Computed values

* Ir(111)-(2×2) with 0.25 ML of O in fcc sites, Cl atom (bonded to W, and to Ir of the surface; one of 2 alike) of intact adsorbed WCl5, adsorbate coverage of 0.98 per nm²: r²SCAN+rVV10 (remark: a bond of the surface opens) length of the Cl–W bond 2.50 Å, bond length between adsorbate Cl and surface Ir 2.39 Å, z coordinate relative to the highest non-hydrogen atom of the slab without adsorbate 1.2 Å
* pristine Ru(0001), Cl atom (in Cl3OW; bonded to W) of reacted WOCl4 (split into Cl3OW (on Ru) and Cl (on Ru)), adsorbate coverage of 0.99 per nm²: r²SCAN+rVV10 (remark: other products may be lower) length of the Cl–W bond 2.29 Å, z coordinate relative to the highest non-hydrogen atom of the slab without adsorbate 3.8 Å